Relaxed structures from a DFT study of a free-standing (001) film of 6 cation layers cut from antipolar orthorhombic (Pbca) HfO2; indexed on a 10.0 × 5.2 × 5.0 Å cell, bare, doped with 2 Y for Hf and 1 O vacancy per 52 Å² cell

They can include metastable forms, forms that only their symmetry keeps from distorting, and reference structures, such as a clean host or a free molecule. Many lattices were held, and may come from another functional. Learned potentials proposed many of the starting structures, and made any amorphous part.

A film (22 Hf, 47 O and 2 Y atoms), relaxed in r2SCAN+rVV10:
71
Lattice="5.2154 0 0 0 9.9764 0 0 0 30.6" pbc="T T F"
O 1.603 2.057 7.025
O 4.209 2.965 7.022
Hf 5.166 1.54 7.98
Hf 2.56 3.481 7.982
O 3.873 0.037 8.772
O 1.266 4.978 8.786
O 3.768 5.137 8.878
O 1.159 9.854 8.865
O 1.069 2.453 9.483
O 3.678 2.561 9.479
Hf 2.492 0.908 10.031
Hf 5.098 4.105 10.044
Hf 2.477 6.093 10.127
Hf 5.088 8.898 10.117
O 3.263 7.914 10.64
O 0.659 7.08 10.652
O 4.057 0.246 11.358
O 1.446 4.773 11.378
O 3.914 5.262 11.414
O 1.308 9.738 11.397
O 2.065 2.066 12.037
O 4.67 2.959 12.026
Hf 0.265 6.152 12.621
Hf 2.868 8.828 12.602
Hf 0.274 1.232 12.662
Hf 2.885 3.79 12.673
O 2.031 7.092 13.244
O 4.647 7.9 13.211
O 3.941 0.24 13.86
O 1.333 4.77 13.901
O 4.063 5.244 13.927
O 1.457 9.76 13.889
O 0.731 2.104 14.568
O 3.348 2.914 14.552
Hf 2.507 6.121 15.148
Hf 5.138 8.84 15.097
Hf 2.525 1.148 15.164
Hf 5.114 3.871 15.205
O 3.37 7.874 15.743
O 0.751 7.104 15.799
O 4.069 0.221 16.361
O 1.438 4.762 16.439
O 1.351 9.751 16.389
O 3.934 5.241 16.459
O 2.056 2.101 17.063
O 4.629 2.919 17.075
Hf 0.274 1.174 17.625
Hf 2.877 8.764 17.604
Hf 2.86 3.862 17.743
Hf 0.28 6.185 17.707
O 2.062 7.078 18.312
O 4.618 7.889 18.416
O 3.888 0.249 18.84
O 1.432 9.674 18.893
O 1.376 4.822 18.979
O 4.062 5.257 18.99
O 0.62 1.95 19.509
O 3.154 2.923 19.654
Hf 2.437 1.112 20.061
Hf 5.047 9.155 20.229
Y 5.111 3.791 20.328
Hf 2.586 6.012 20.262
O 1.205 7.567 20.875
O 3.833 7.647 21.187
O 3.71 0.261 21.414
O 1.125 0.204 21.477
O 1.291 5.076 21.573
O 3.846 5.127 21.677
Hf 0.057 6.482 22.186
Y 2.327 8.8 22.47
O 0.833 7.611 23.578

A film (22 Hf, 47 O and 2 Y atoms), relaxed in r2SCAN+rVV10:
71
Lattice="5.2154 0 0 0 9.9764 0 0 0 30.6" pbc="T T F"
O 1.578 2.025 7.025
O 4.185 2.931 7.023
Hf 5.143 1.507 7.982
Hf 2.536 3.447 7.983
O 3.849 0.005 8.776
O 1.242 4.946 8.785
O 3.743 5.105 8.877
O 1.135 9.822 8.867
O 1.045 2.421 9.483
O 3.654 2.529 9.48
Hf 2.468 0.876 10.035
Hf 5.074 4.073 10.043
Hf 2.453 6.06 10.126
Hf 5.064 8.866 10.119
O 0.634 7.047 10.649
O 3.241 7.881 10.643
O 4.033 0.213 11.362
O 1.423 4.739 11.375
O 3.89 5.228 11.412
O 1.283 9.704 11.401
O 2.04 2.031 12.038
O 4.647 2.923 12.028
Hf 0.238 6.122 12.618
Hf 2.847 8.797 12.607
Hf 0.249 1.197 12.667
Hf 2.861 3.755 12.671
O 2.01 7.056 13.233
O 4.623 7.868 13.219
O 3.918 0.207 13.868
O 1.307 4.735 13.896
O 4.039 5.208 13.921
O 1.432 9.724 13.897
O 0.705 2.071 14.572
O 3.324 2.881 14.554
Hf 2.479 6.093 15.132
Hf 5.113 8.813 15.113
Hf 2.5 1.114 15.173
Hf 5.09 3.837 15.2
O 3.337 7.843 15.75
O 0.728 7.068 15.783
O 4.041 0.203 16.37
O 1.416 4.742 16.434
O 3.905 5.212 16.447
O 1.327 9.723 16.402
O 2.032 2.08 17.067
O 4.607 2.9 17.085
Hf 0.254 1.155 17.634
Hf 2.881 8.729 17.62
Hf 2.834 3.848 17.741
Hf 0.22 6.152 17.688
O 4.644 7.894 18.313
O 1.988 7.082 18.392
O 3.902 0.209 18.863
O 1.453 9.667 18.901
O 1.307 4.779 18.968
O 3.987 5.262 18.987
O 0.615 1.918 19.529
O 3.124 2.909 19.65
Hf 2.455 1.095 20.072
Hf 5.157 9.158 20.245
Y 5.054 3.773 20.322
Hf 2.411 6.002 20.258
O 3.782 7.621 20.888
O 1.17 7.596 21.17
O 3.836 0.266 21.422
O 1.249 0.2 21.504
O 1.101 5.088 21.606
O 3.665 5.101 21.626
Hf 4.929 6.484 22.181
Y 2.671 8.805 22.469
O 4.192 7.631 23.577

A film (22 Hf, 47 O and 2 Y atoms), relaxed in r2SCAN+rVV10:
71
Lattice="5.2154 0 0 0 9.9764 0 0 0 30.7" pbc="T T F"
O 1.586 2.035 6.995
O 4.193 2.944 6.994
Hf 5.15 1.52 7.952
Hf 2.543 3.461 7.952
O 3.857 0.019 8.749
O 1.249 4.961 8.751
O 3.751 5.12 8.843
O 1.143 9.836 8.841
O 1.053 2.436 9.452
O 3.661 2.544 9.451
Hf 2.475 0.891 10.007
Hf 5.082 4.088 10.009
Hf 2.462 6.075 10.093
Hf 5.071 8.881 10.091
O 0.642 7.062 10.619
O 3.249 7.895 10.615
O 4.04 0.227 11.337
O 1.431 4.754 11.339
O 3.898 5.242 11.378
O 1.291 9.717 11.375
O 2.048 2.045 11.999
O 4.654 2.938 11.998
Hf 0.259 1.213 12.635
Hf 2.866 3.77 12.638
Hf 0.248 6.141 12.583
Hf 2.854 8.814 12.58
O 2.019 7.075 13.204
O 4.628 7.883 13.195
O 3.925 0.225 13.848
O 1.318 4.757 13.853
O 4.047 5.223 13.881
O 1.44 9.737 13.875
O 0.721 2.088 14.524
O 3.328 2.893 14.526
Hf 2.502 6.113 15.101
Hf 5.11 8.84 15.086
Hf 2.498 1.13 15.151
Hf 5.106 3.852 15.156
O 0.736 7.093 15.749
O 3.35 7.865 15.739
O 4.045 0.219 16.367
O 1.434 4.751 16.371
O 3.926 5.217 16.402
O 1.316 9.736 16.392
O 2.022 2.075 17.033
O 4.63 2.895 17.031
Hf 0.273 6.197 17.631
Hf 2.86 8.763 17.615
Hf 0.243 1.148 17.661
Hf 2.853 3.821 17.663
O 2.043 7.056 18.289
O 4.609 7.867 18.378
O 3.906 0.213 18.872
O 1.32 4.769 18.883
O 4.048 5.228 18.909
O 1.416 9.709 18.903
O 0.667 2.104 19.541
O 3.282 2.865 19.538
Hf 2.444 1.089 20.1
Hf 5.073 3.881 20.11
Hf 2.529 5.937 20.278
Hf 5.034 8.997 20.277
O 1.166 7.437 20.909
O 3.779 7.493 21.213
O 1.1 0.135 21.428
O 3.707 0.172 21.396
O 1.209 4.791 21.393
O 3.811 4.821 21.447
Y 0.017 6.244 22.449
Y 2.313 8.694 22.452
O 1.164 7.471 23.706

A film (22 Hf, 47 O and 2 Y atoms), relaxed in r2SCAN+rVV10:
71
Lattice="5.2154 0 0 0 9.9764 0 0 0 30.6" pbc="T T F"
O 1.553 2.042 6.993
O 4.162 2.951 7.002
Hf 5.122 1.53 7.959
Hf 2.507 3.471 7.951
O 1.216 4.984 8.726
O 3.825 0.042 8.779
O 3.714 5.144 8.819
O 1.111 9.859 8.871
O 1.022 2.46 9.445
O 3.623 2.57 9.464
Hf 2.438 0.917 10.035
Hf 5.053 4.117 9.983
Hf 2.434 6.103 10.075
Hf 5.031 8.905 10.118
O 0.602 7.078 10.597
O 3.22 7.914 10.636
O 1.4 4.775 11.308
O 3.866 5.25 11.348
O 4.001 0.247 11.379
O 1.256 9.725 11.411
O 2.008 2.054 11.981
O 4.631 2.95 12.026
Hf 2.827 3.782 12.608
Hf 0.205 6.18 12.551
Hf 2.83 8.86 12.628
Hf 0.232 1.22 12.666
O 1.982 7.104 13.158
O 4.595 7.907 13.227
O 1.287 4.794 13.806
O 4 5.244 13.83
O 3.905 0.256 13.927
O 1.41 9.751 13.939
O 0.722 2.11 14.523
O 3.293 2.9 14.505
Hf 2.481 6.172 15.028
Hf 5.071 3.858 15.059
Hf 2.46 1.156 15.231
Hf 5.072 8.863 15.163
O 0.703 7.079 15.732
O 3.262 7.92 15.723
O 1.49 4.755 16.314
O 3.898 5.301 16.348
O 3.96 0.22 16.495
O 1.256 9.72 16.491
O 4.706 3.074 16.916
O 2.12 2.102 17.11
Hf 0.288 5.953 17.527
Hf 2.95 3.835 17.638
Hf 2.803 8.876 17.612
Y 0.156 1.345 17.939
O 4.318 7.586 18.164
O 1.59 7.317 18.472
O 1.452 4.663 18.89
O 4.203 5.104 18.91
O 1.552 9.848 19.123
O 4.032 9.905 19.185
O 3.696 2.673 19.439
Hf 0.171 8.428 19.651
Hf 2.665 1.158 20.298
O 0.952 2.16 20.254
Hf 0.041 3.977 20.34
Y 2.672 6.031 20.283
O 1.424 7.726 21.135
O 4.092 7.708 21.078
O 3.99 4.907 21.583
O 1.207 5.114 21.571
O 2.88 0.348 22.047
Hf 5.177 6.574 22.454
Hf 2.55 8.422 22.705
O 3.576 6.998 23.521
O 0.928 7.911 23.607

A film (22 Hf, 47 O and 2 Y atoms), relaxed in r2SCAN+rVV10:
71
Lattice="5.2154 0 0 0 9.9764 0 0 0 30.6" pbc="T T F"
O 1.526 2.011 6.984
O 4.135 2.924 6.989
Hf 5.092 1.499 7.945
Hf 2.48 3.44 7.94
O 1.187 4.945 8.723
O 3.794 0.007 8.754
O 3.686 5.109 8.816
O 1.079 9.821 8.844
O 0.99 2.42 9.44
O 3.594 2.532 9.449
Hf 2.408 0.877 10.01
Hf 5.022 4.078 9.98
Hf 2.402 6.065 10.07
Hf 5.002 8.867 10.092
O 0.569 7.039 10.58
O 3.185 7.882 10.61
O 3.971 0.211 11.348
O 1.37 4.736 11.308
O 3.834 5.217 11.346
O 1.225 9.695 11.381
O 1.98 2.021 11.992
O 4.596 2.917 12.008
Hf 0.175 6.14 12.541
Hf 0.194 1.184 12.643
Hf 2.801 3.748 12.61
Hf 2.794 8.818 12.599
O 1.958 7.054 13.125
O 4.57 7.875 13.19
O 1.256 4.75 13.816
O 3.982 5.207 13.833
O 3.867 0.227 13.879
O 1.365 9.72 13.894
O 0.664 2.078 14.531
O 3.27 2.882 14.523
Hf 2.454 6.139 15.011
Hf 5.047 3.837 15.088
Hf 5.026 8.824 15.131
Hf 2.424 1.115 15.182
O 3.201 7.907 15.625
O 0.675 7.044 15.703
O 1.446 4.755 16.343
O 3.91 0.194 16.419
O 3.861 5.285 16.353
O 1.231 9.697 16.424
O 4.692 3.115 17.017
O 2.092 2.103 17.059
Hf 0.242 6.01 17.518
Hf 2.883 3.823 17.622
Hf 2.758 8.826 17.589
Y 0.119 1.237 17.814
O 4.42 7.699 17.936
O 1.738 7.174 18.529
O 1.384 4.655 18.963
O 4.072 5.233 18.973
O 1.506 9.844 19.009
O 3.911 9.968 19.101
O 3.494 2.748 19.482
Y 0.09 8.408 19.743
Hf 2.559 1.098 20.222
O 0.797 2.081 20.166
Hf 5.12 3.874 20.243
Hf 2.516 5.826 20.362
O 3.863 7.406 21.113
O 1.354 7.346 21.201
O 3.808 4.798 21.538
O 1.101 4.904 21.563
O 2.708 0.125 21.926
Hf 5.034 6.398 22.486
Hf 2.452 8.229 22.696
O 3.485 6.855 23.616
O 0.777 7.812 23.563

A film (22 Hf, 47 O and 2 Y atoms), relaxed in r2SCAN+rVV10:
71
Lattice="5.2154 0 0 0 9.9764 0 0 0 30.6" pbc="T T F"
O 1.488 2.044 6.993
O 4.098 2.954 7.003
Hf 5.057 1.532 7.959
Hf 2.442 3.474 7.952
O 1.152 4.986 8.727
O 3.761 0.044 8.78
O 3.65 5.147 8.82
O 1.047 9.86 8.871
O 0.957 2.462 9.446
O 3.558 2.572 9.465
Hf 2.373 0.919 10.035
Hf 4.988 4.118 9.985
Hf 2.37 6.105 10.076
Hf 4.967 8.908 10.118
O 0.538 7.081 10.598
O 3.155 7.917 10.638
O 1.336 4.777 11.309
O 3.801 5.253 11.35
O 3.937 0.25 11.379
O 1.191 9.727 11.411
O 1.944 2.056 11.982
O 4.567 2.952 12.026
Hf 2.763 3.784 12.61
Hf 0.14 6.182 12.552
Hf 2.765 8.862 12.628
Hf 0.168 1.223 12.666
O 1.917 7.107 13.159
O 4.529 7.909 13.229
O 1.222 4.797 13.804
O 3.937 5.247 13.832
O 3.841 0.259 13.927
O 1.345 9.754 13.939
O 0.657 2.113 14.524
O 3.229 2.903 14.507
Hf 2.419 6.174 15.028
Hf 5.008 3.862 15.063
Hf 2.396 1.159 15.231
Hf 5.007 8.867 15.163
O 0.643 7.087 15.737
O 3.199 7.921 15.726
O 1.425 4.758 16.308
O 3.834 5.304 16.352
O 3.894 0.221 16.495
O 1.19 9.725 16.488
O 4.644 3.077 16.921
O 2.059 2.102 17.112
Hf 0.228 5.962 17.526
Hf 2.884 3.836 17.64
Hf 2.735 8.879 17.614
Y 0.09 1.346 17.936
O 4.246 7.586 18.176
O 1.521 7.328 18.488
O 1.388 4.681 18.865
O 4.148 5.103 18.913
O 1.48 9.847 19.115
O 3.958 9.919 19.191
O 3.6 2.706 19.469
Hf 0.1 8.439 19.661
O 0.858 2.156 20.208
Hf 2.579 1.169 20.292
Hf 0.009 3.993 20.336
Y 2.657 6.051 20.266
O 3.995 7.696 21.071
O 1.323 7.772 21.168
O 1.295 5.006 21.5
O 4.072 5.046 21.645
O 2.746 0.372 22.05
Hf 0.182 6.563 22.469
Hf 2.825 8.41 22.677
O 1.762 7.019 23.55
O 4.408 7.872 23.607

A film (22 Hf, 47 O and 2 Y atoms), relaxed in r2SCAN+rVV10:
71
Lattice="5.2154 0 0 0 9.9764 0 0 0 30.5" pbc="T T F"
O 1.761 2.328 6.996
O 4.425 3.273 7.817
Hf 0.218 1.572 8.002
Hf 2.519 3.675 8.257
O 1.275 5.239 8.656
O 3.67 5.535 8.796
O 3.933 0.504 9.049
O 1.227 0.086 9.069
O 1.065 2.648 9.464
Hf 5.024 4.438 9.787
O 3.421 3.065 10.201
Hf 2.431 6.363 10.188
Hf 5.056 9.155 10.343
Hf 2.431 1.159 10.395
O 0.643 7.325 10.546
O 3.279 8.121 10.792
O 1.292 4.982 11.252
O 3.951 5.415 11.365
O 1.295 9.773 11.637
O 3.974 0.483 11.683
O 1.469 2.217 11.978
Y 2.766 3.838 12.534
Hf 0.206 6.147 12.705
Hf 2.851 8.824 12.832
Hf 0.253 1.149 13.168
O 2.017 7.059 13.31
O 4.635 7.838 13.327
O 3.995 2.574 13.905
O 1.264 4.782 13.933
O 4.018 5.195 14.003
O 1.422 9.694 14.12
O 4 9.962 14.176
O 1.088 2.226 14.721
Hf 5.139 3.808 15.215
Hf 2.532 6.008 15.251
Hf 5.198 8.683 15.349
Y 2.761 1.173 15.544
O 0.752 6.901 15.924
O 3.368 7.696 15.935
O 1.5 4.566 16.502
O 3.974 5.045 16.554
O 1.407 9.596 16.67
O 4.189 9.88 16.713
O 4.416 2.566 16.904
O 1.917 2.01 17.511
Hf 0.274 6.047 17.813
Hf 2.885 8.587 17.846
Hf 0.261 0.965 17.922
Hf 2.873 3.715 17.885
O 2.069 6.839 18.466
O 4.675 7.72 18.513
O 3.885 0.082 19.133
O 1.28 4.56 19.069
O 4.053 5.04 19.106
O 1.422 9.571 19.17
O 3.275 2.758 19.839
O 0.61 1.908 19.928
Hf 2.456 0.943 20.392
Hf 5.08 3.741 20.4
Hf 2.481 5.736 20.449
Hf 5.078 8.929 20.5
O 1.063 7.274 21.039
O 3.656 7.381 21.03
O 1.165 4.707 21.624
O 3.868 4.864 21.713
O 3.735 9.965 21.658
O 1.244 9.797 21.753
Hf 5.161 6.358 22.534
Hf 2.537 8.297 22.532
O 1.585 6.875 23.504
O 4.2 7.783 23.479

A film (22 Hf, 47 O and 2 Y atoms), relaxed in r2SCAN+rVV10:
71
Lattice="5.2154 0 0 0 9.9764 0 0 0 30.4" pbc="T T F"
O 1.596 2.047 6.996
O 4.233 3.022 7.057
Hf 2.535 3.474 7.95
Hf 5.155 1.527 7.988
O 1.294 5.05 8.687
O 3.846 0.04 8.801
O 3.727 5.261 8.819
O 1.115 9.897 8.889
O 1.05 2.525 9.413
O 3.693 2.594 9.486
Hf 5.088 4.22 9.825
Hf 2.456 0.931 10.073
Hf 5.05 8.901 10.145
Hf 2.459 6.031 10.21
O 0.611 7.015 10.613
O 3.315 7.76 10.756
O 3.974 0.197 11.373
O 1.284 4.706 11.36
O 3.859 4.915 11.425
O 1.321 9.646 11.386
O 2.08 2.133 11.819
Hf 0.083 6.189 12.553
Hf 2.798 8.841 12.7
Y 0.219 1.207 12.814
Hf 2.493 3.744 12.888
O 1.915 7.112 13.223
O 4.538 7.812 13.325
O 3.966 2.692 13.887
O 1.106 4.98 13.884
O 3.811 5.192 13.944
O 3.925 0.061 13.998
O 1.382 9.752 13.999
O 1.293 2.616 14.334
Hf 5.059 3.927 15.162
Hf 2.446 6.192 15.18
Hf 5.131 8.824 15.212
Y 2.661 1.223 15.356
O 0.676 7.061 15.867
O 3.298 7.847 15.866
O 1.442 4.724 16.411
O 3.923 5.196 16.476
O 4.126 0.066 16.583
O 1.336 9.735 16.563
O 4.394 2.704 16.796
O 1.843 2.162 17.309
Hf 0.217 6.196 17.73
Hf 2.832 8.733 17.748
Hf 0.211 1.096 17.811
Hf 2.814 3.842 17.768
O 2.015 6.989 18.384
O 4.615 7.87 18.436
O 3.834 0.226 19.025
O 1.232 4.694 18.966
O 3.996 5.176 19.01
O 1.372 9.715 19.065
O 3.225 2.879 19.706
O 0.572 2.052 19.804
Hf 2.405 1.074 20.294
Hf 5.025 3.876 20.29
Hf 2.427 5.871 20.348
Hf 5.023 9.059 20.394
O 1.008 7.41 20.942
O 3.605 7.509 20.94
O 1.106 4.841 21.518
O 3.684 0.117 21.554
O 3.81 4.987 21.611
O 1.191 9.932 21.648
Hf 5.1 6.489 22.432
Hf 2.48 8.427 22.436
O 1.523 7.007 23.404
O 4.137 7.909 23.388
